| Compound | Symmetry | Method | Absorption edge at α = 10 μm⁻¹ [eV] | 589 nm reflectivity [%] | Index of refraction n for 589 nm light | k at 589 nm | Index of refraction n for 193 nm light | k at 193 nm |
|---|---|---|---|---|---|---|---|---|
| BaSrGeS4 | P21/m | r2SCAN meta-GGA | 3.874 | 16.32 | 2.356 | 0.000 | 2.781 | 1.551 |
| Ag1 Sb1 Se1 | Pnma | r2SCAN meta-GGA | 1.228 | 36.31 | 3.577 | 1.232 | 1.873 | 1.802 |
| Bi7 O4 S8 Sb1 | I4mm | rev-vdW-DF2 | 1.417 | 47.32 | 4.364 | 2.089 | 0.994 | 1.830 |
| Au2 S1 Se5 Th2 Tl2 | Amm2 | r2SCAN meta-GGA | 2.487 | 32.31 | 3.626 | 0.163 | 1.900 | 1.736 |